Simulation summary

We ran r2SCAN + SOC on Ca$_{3}$(PO$_{4}$)$_{2}$ (tricalcium orthophosphate) (R$\bar{3}$m, No. 166) and found that its VB spin splitting is 0.00 meV, its valence-band spin-splitting strength α$_{v}$ is 0.00 eV Å, its spin-splitting energy ΔE (CB) is 0.00 meV and its conduction-band spin-splitting constant α is 0.00 eV Å.
When C12H21NO (P-1) is calculated with r2SCAN+rVV10, the mean net atomic charge of C from Bader analysis is 0.14 e, the mean net atomic charge of H from Bader analysis is 0.04 e, the mean net atomic charge of O from Bader analysis is -1.18 e and the mean net atomic charge of N from Bader analysis is -1.35 e.
We ran r²SCAN on Tl2InAlF6 (R-3) and found that its cell volume per atom is 17 Å³/atom.
We ran r²SCAN on Sc$_{4}$Ni$_{3}$ (C2/m, No. 12) and found that its cell volume per atom is 18 Å³/atom.
When Sc$_{8}$Ni$_{2}$Au (C2/m, No. 12) is calculated with r²SCAN, the Sc 3d partial density of states at the Fermi level per eV per Sc atom is 0.77, the Ni 3d partial density of states at the Fermi level per eV per Ni atom is 0.25 and the Au 5d partial density of states at the Fermi level per eV per Au atom is 0.065.
When Ni$_{3}$Au$_{2}$Zn$_{4}$ (C2/m, No. 12) is calculated with r²SCAN, the real relative permittivity (n² − k²) at 633 nm is -6.3 and the imaginary part of the dielectric function at 633 nm is 15.
We ran r2SCAN+rVV10 on K$_{4}$MnNp$_{3}$Te$_{8}$ (R$\bar{3}$m, No. 166) and found that its Mn spin moment magnitude (with SOC) is 4.55 μ_B, its Np spin moment magnitude (with SOC) is 3.54 μ_B and its net spin moment μ$_{S}$ from a spin-orbit calculation is 15.65 μB per formula unit.
We ran r2SCAN+U on NaBaNpBr$_{6}$ (P$\bar{3}$1c, No. 163) and found that its main component V$_{zz}$ of the EFG tensor at Na is -0.027 ×10²¹ V/m², its EFG asymmetry parameter η at the Na site is 0.00, its magnitude of the Na quadrupole coupling constant is 0.068 MHz, its highest pure quadrupole resonance frequency of sodium is 0.034 MHz, its main component V$_{zz}$ of the EFG tensor at Ba is 0.087 ×10²¹ V/m² and its EFG asymmetry parameter η at the Ba site is 0.00.